Computed values

Compound, Space group, Case, experiment, Method, Remark, Result
Na2TaNbO4, Pm, -, -, HSE06, -, calculated bandgap 0.72 eV
B4Hf3In, #187, -, -, r2SCAN, -, crystal density 11.18 g/cm^3; decomposition energy ΔE_d (compound minus competing phases) 11 meV/atom; cohesive energy 6.66 eV per atom; density of states at the Fermi energy 0.24 per eV per atom
LaPtSb, #216, -, -, HSE06, -, calculated direct band gap 0.78 eV
3C-CSi, #216, -, -, an optimally tuned hybrid (PBE-based), -, calculated direct–fundamental bandgap difference (optimally tuned hybrid functional) 3.47 eV; tuned short-range exact-exchange admixture 24.1 %; Wannier function spread (tuning orbital) 2.06 Å²
C15 HfCo2, Fd-3m, -, bulk modulus 167 GPa, r2SCAN, -, K_0 184 GPa
tetragonal Si2W, #139, "gap: HSE06, wavelength: 365, period: 100, width: 30, height: 150", -, an index that was given by hand, with an index that was given by hand, wire-grid extinction ratio (ER) at λ = 365 nm 62.6 dB; transmittance of the wire-grid polariser at a wavelength of 365 nm 58 %; film refractive index at 365 nm 4.02; thin-film extinction coefficient (k) at λ = 365 nm 2.39
ordered CuSe0.5S0.5, #129, -, -, "r²SCAN, from the optical spectrum", -, "ω_p,intra 4.19 eV"
PbRaSr2Te4, #65, -, -, r²SCAN+rVV10, -, modulus of rigidity (G) 21 GPa; tensile modulus 53 GPa